{"compound": "V₅Mo₃", "space_group": "Pmm2", "method": "DFT-PBEsol", "density of states within about 0.2 eV of the Fermi level [states/eV per atom]": 1.010, "shear modulus (Hill average) [GPa]": 65.54, "Young's modulus (Hill average) [GPa]": 179.4, "Poisson's ratio (Hill average)": 0.368, "longitudinal speed of sound in a polycrystal [km/s]": 6.199, "transverse speed of sound in a polycrystal [km/s]": 2.830}
{"compound": "TiNb₅C₃", "space_group": "R3", "method": "DFT-PBEsol", "lowest optical phonon at the zone centre (negative if imaginary) [cm⁻¹]": 158.7}
{"compound": "Rb2CaThTe4", "space_group": "P2/m", "method": "DFT-PBEsol", "energy of formation [eV per atom]": -1.31}
{"compound": "CdHg₄S₄Se", "space_group": "R3m", "method": "PET-OMAD-S (machine-learned potential)", "remark": "without LO-TO splitting", "top optical phonon [cm⁻¹]": 283}
{"compound": "Ti2RhPtGa2", "space_group": "P-6m2", "system": "+0.8% biaxial strain in the (0001) plane", "method": "DFT-r2SCAN", "remark": "without LO-TO splitting", "top optical phonon [cm⁻¹]": 302}
{"compound": "Y2AgSn", "space_group": "Amm2", "method": "DFT-r2SCAN", "density of states within about 0.2 eV of the Fermi level [states/eV per atom]": 0.619, "mean Fermi velocity [10⁵ m/s]": 3.092, "Drude plasma energy (mean over directions) [eV]": 2.604, "resistivity times mean free path, ρλ (mean over directions) [10⁻¹⁶ Ω m²]": 29.91}
{"compound": "TeS₂", "space_group": "R-3m", "method": "HISS", "theoretical band gap [eV]": 0.99}
{"compound": "YAlO₃", "space_group": "P2₁/m", "method": "DFT-PBEsol", "shear modulus (Hill average) [GPa]": 60.52, "Young's modulus (Hill average) [GPa]": 159.3, "Poisson's ratio (Hill average)": 0.316, "longitudinal speed of sound in a polycrystal [km/s]": 7.416, "transverse speed of sound in a polycrystal [km/s]": 3.849, "experiment": "YAlO3 (perovskite structure, Pnma): longitudinal speed of sound 8.12 km/s (polycrystal), transverse speed of sound 4.57 km/s (polycrystal)"}